Computed values

crystal & space group & system & functional & remark & conduction-band effective mass [m0] \\
\hline
orthorhombic AlGaB2N4 & No. 38 & -1% uniaxial strain parallel to [100] & vdW-DF-cx & - & 0.48 \\
trigonal Sc2LuLaO6 & No. 164 & biaxially strained by -0.5% in the (0001) plane & DFT (PBE) & - & 0.96 \\
monoclinic ZnCdMg2Se4 & No. 12 & - & DFT (PBE) & doubtful & 0.26 \\
monoclinic Ti2ZrHfO8 & No. 6 & - & GLLB-SC & - & 1.36 \\